Computed values

According to RPBE, O at a vacancy of Pt near Pt on Si's site in PtSi (Pnma) (remark: not checked against measurements; the crystal distorts easily, so it may depend on the cell; may not be converged with the cell's size; may depend on the cell's size) has a formation energy relative to that of off-center O on Si's site of -0.67 eV.